First-principles data

compound	case	theory	remark	result
additional I adatom on Ir(111) already carrying 4.8 I atoms/nm²	cell cross-section 1.03 nm^2	rev-vdW-DF2	-	net Bader charge on the adsorbate -0.06 e; work function change on adsorption 0.18 eV; highest harmonic wavenumber of the adsorbate 120 cm-1
SiH3SiH2* on Si-terminated tetragonal MoSi2(112) with O* preadsorbed at 7.3 nm⁻²	cell cross-section 1.24 nm^2	rev-vdW-DF2	the surface itself rearranges; the layer rearranges into a lower form than its reference; may include a further rebuilding of the surface	net Bader charge on the adsorbate 0.13 e; work function change on adsorption -0.08 eV
SiH3CH3 on Si-terminated C54 TiSi2(111) with preadsorbed C6H6 (1.7 nm⁻²)	cell cross-section 1.82 nm^2	rev-vdW-DF2	an adsorbed state may be short-lived	net Bader charge on the adsorbate -0.50 e; work function change on adsorption 0.04 eV; highest harmonic wavenumber of the adsorbate 3013 cm-1
WF6 on the rutile GeO2 (110) surface, bare	molecular adsorption, coverage 0.93 nm⁻²	r²SCAN+rVV10	partly dissociated, with a bond stretched by over 18%	net Bader charge on the adsorbate -0.16 e; vacuum level shift on adsorption 0.29 eV
SiH3Cl on Co/Si-terminated CoSi(100) with preadsorbed acac (2.6 nm⁻²)	1.56 nm² cell, acac: acetylacetonate	rev-vdW-DF2	-	net Bader charge on the adsorbate -0.22 e; work function change on adsorption 0.04 eV; highest harmonic wavenumber of the adsorbate 2227 cm-1
SiH2I on the Si-terminated RhSi(011) surface (MnP type, axes b < a < c) with a precoverage of 10.1 F per nm²	cell cross-section 1.58 nm^2	rev-vdW-DF2	the surface itself rearranges; the layer rearranges into a lower form than its reference; the layer has a lower arrangement that the search missed; may include a further rebuilding of the surface	net Bader charge on the adsorbate 0.47 e; work function change on adsorption -0.33 eV; highest harmonic wavenumber of the adsorbate 1980 cm-1
ClF3 on Si0.5Ge0.5(100)-(2×1):Cl, one Cl on every dimer atom	molecular adsorption, coverage 0.82 nm⁻²	r²SCAN+rVV10	one random arrangement of the alloy; at best metastable, as a reacted form is lower in r2SCAN+rVV10	net Bader charge on the adsorbate -0.18 e; vacuum level shift on adsorption 0.02 eV
Al(N(CH3)2)2 adsorbed on Al/Cu-terminated θ-CuAl2(101)	-	rev-vdW-DF2	-	net Bader charge on the adsorbate -0.30 e; work function change on adsorption (one adsorbate per 1.41 nm²) -1.02 eV; highest harmonic wavenumber of the adsorbate 2996 cm-1
CHCCC adsorbed on Sc/Si-terminated ScSi(010) (axes c < a < b)	-	rev-vdW-DF2	-	net Bader charge on the adsorbate -2.37 e; work function change on adsorption (one adsorbate per 1.16 nm²) 0.70 eV; highest harmonic wavenumber of the adsorbate 3103 cm-1
Hf/N-terminated HfN(100) with adsorbed Hf(NH3)I	-	rev-vdW-DF2	-	net Bader charge on the adsorbate 0.07 e; work function change on adsorption (one adsorbate per 1.03 nm²) -0.47 eV; highest harmonic wavenumber of the adsorbate 3411 cm-1
C2H5 on CH2CHCH2/Mo(110) at a precoverage of 2.7 CH2CHCH2/nm²	cell cross-section 1.12 nm^2	rev-vdW-DF2	-	net Bader charge on the adsorbate -0.55 e; work function change on adsorption -0.28 eV; highest harmonic wavenumber of the adsorbate 3003 cm-1
Zr(C2H5)Cp2Cl adsorbed on Al-terminated D023-ZrAl3(110)	-	rev-vdW-DF2	-	net Bader charge on the adsorbate -0.16 e; work function change on adsorption (one adsorbate per 2.45 nm²) -0.55 eV; highest harmonic wavenumber of the adsorbate 3161 cm-1
SiH(NMe2)3 adsorbed on Ge(100)-(2×1), with one OH and one H on each dimer, and every OH on the same side of the row	coverage 0.78 per nm², intact	r²SCAN+rVV10	at best metastable, as a reacted form is lower in r2SCAN+rVV10	net Bader charge on the adsorbate 0.06 e; vacuum level shift on adsorption -0.49 eV
SiI2N(CH3)2 adsorbed on Si-terminated HfSi(210) (axes b < c < a)	-	rev-vdW-DF2	some starts fell apart, so it may be short-lived	net Bader charge on the adsorbate -0.70 e; work function change on adsorption (one adsorbate per 1.07 nm²) -0.23 eV; highest harmonic wavenumber of the adsorbate 3031 cm-1
CH2CHCH2 adsorbate on the silicon-terminated (111) face of NiSi2 already covered by 7.8 additional silicon atoms per square nanometer	cell cross-section 1.15 nm^2	rev-vdW-DF2	the surface itself rearranges	net Bader charge on the adsorbate -1.74 e; work function change on adsorption -0.33 eV; highest harmonic wavenumber of the adsorbate 2955 cm-1
CH3 adsorbed on Si-terminated tetragonal WSi2(112) precovered with 12.9 O per nm²	1.24 nm² cell	rev-vdW-DF2	the surface itself rearranges; may include a further rebuilding of the surface	net Bader charge on the adsorbate -0.63 e; work function change on adsorption -0.09 eV; highest harmonic wavenumber of the adsorbate 3036 cm-1
Zr(NEtMe)4 adsorbed on α-cristobalite SiO2(101) with 4.9 F per nm²	molecular adsorption, coverage 0.61 nm⁻²	r²SCAN+rVV10	-	net Bader charge on the adsorbate 0.06 e; vacuum level shift on adsorption -0.05 eV
atomic I adsorbed on Si-terminated Mo3Si(110) precovered with 6.7 I per nm²	1.35 nm² cell	rev-vdW-DF2	-	net Bader charge on the adsorbate -0.34 e; work function change on adsorption 0.08 eV; highest harmonic wavenumber of the adsorbate 86 cm-1
Al(C2H5)Cp adsorbed on Al-terminated Ni2Al3(10-11)	-	rev-vdW-DF2	an adsorbate's ring lies on the surface, and has nearly left its metal	net Bader charge on the adsorbate -1.69 e; work function change on adsorption (one adsorbate per 1.21 nm²) -0.06 eV; highest harmonic wavenumber of the adsorbate 3098 cm-1
SiH2Cl adsorbed on Ru/Si-terminated CsCl-type RuSi(110) precovered with 12.3 F per nm²	cell cross-section 0.97 nm^2	rev-vdW-DF2	the surface itself rearranges; the layer rearranges into a lower form than its reference; an adsorbed state may be short-lived; the layer has a lower arrangement that the search missed; may include a further rebuilding of the surface	net Bader charge on the adsorbate 0.29 e; work function change on adsorption -0.31 eV; highest harmonic wavenumber of the adsorbate 2209 cm-1
Ni(tmeda)(C2H5)Cl adsorbed on Ni(111)	tmeda: tetramethylethylenediamine	rev-vdW-DF2	some starts fell apart, so it may be short-lived	net Bader charge on the adsorbate -0.22 e; work function change on adsorption (one adsorbate per 1.32 nm²) -1.62 eV; highest harmonic wavenumber of the adsorbate 3039 cm-1
NH2 on bare WC(0001) (W termination)	molecular adsorption, coverage 1.14 nm⁻²	r²SCAN+rVV10	at best metastable, as a reacted form is lower in r2SCAN+rVV10	net Bader charge on the adsorbate -0.59 e; work function change on adsorption -0.66 eV; magnitude of the adsorbate's Hirshfeld spin moment 0.00 μB
PH3 on an otherwise clean Ag(111) surface	molecular adsorption, coverage 0.87 nm⁻²	r²SCAN+rVV10	-	net Bader charge on the adsorbate 0.14 e; work function change on adsorption -0.61 eV
BCl3 adsorbed on hydroxylated α-Al2O3(0001), with 5.1 terminal OH and 5.1 bridging OH per nm²	coverage 0.73 per nm², intact	r²SCAN+rVV10	at best metastable, as a reacted form is lower in r2SCAN+rVV10	net Bader charge on the adsorbate -0.01 e; vacuum level shift on adsorption 0.52 eV